Computed values

[GGA-PBE] MgGeP2 in Pna21, (010) surface, 8.2 Å film: electron affinity (EA) = 4.11 eV
[GGA-PBE] ZnSnSb2, (110) film, about 9 Å thick: electron affinity (EA) = 4.23 eV
[HSE06@PBE] sinoite (Si₂N₂O), (110)-oriented surface, 9.4 Å film: electron affinity (EA) = 2.47 eV
[DFT-LDA] ordered Sn₀.₅Si₀.₅O₂(010) slab in Cmmm, 9.6 Å film: electron affinity (EA) = 5.86 eV
[GGA-PBEsol] ScCdInO4 in R3m, (11-20) surface, 8.5 Å film: electron affinity (EA) = 3.79 eV
[HSE06@PBE] Ca₂NF(112̄0) slab in R3̄m, 3.5 Å film: electron affinity (EA) = 1.70 eV
[DFT-LDA] BN in P-6m2, sheet, 4 layers (remark: doubtful): electron affinity (EA) = 1.97 eV; vs experiment: BN (cubic, F-43m): electron affinity -0.3 eV
[optB88-vdW] ordered In₀.₇₅Ga₀.₂₅Se in Pm, atomically thin sheet, 2 layers (remark: doubtful): electron affinity (EA) = 5.08 eV
[r2SCAN+rVV10] Zn2SeS in P3m1, (11-20) surface, 9.7 Å film: electron affinity (EA) = 3.45 eV
[RPBE] PbAs₂O₆(112̄0) slab in P3̄1m, 10.0 Å film: electron affinity (EA) = 4.31 eV
[GGA-PBE] LiP5 in Pna21, (100) surface, 5.2 Å film: electron affinity (EA) = 3.91 eV
[HSE06@PBE] ordered InTe₀.₅Se₀.₅ in Cm, atomically thin sheet, 1 layer (remark: doubtful): electron affinity (EA) = 3.89 eV